With rev-vdW-DF2, we obtain for rhombohedral CdHg₃Se₈Sn₄ (R3m, rhombohedral) an alloy formation enthalpy from the R3m parent compounds SnHgSe₂ and SnCdSe₂ of 0.433 meV per atom. With SCAN0, we obtain for monoclinic CdHgSe₄Sn₂ (Pm, monoclinic) (remark: doubtful: it includes the strain energy of another functional's geometry) an alloy formation enthalpy from the R3m parent compounds SnHgSe₂ and SnCdSe₂ of 0.960 meV per atom.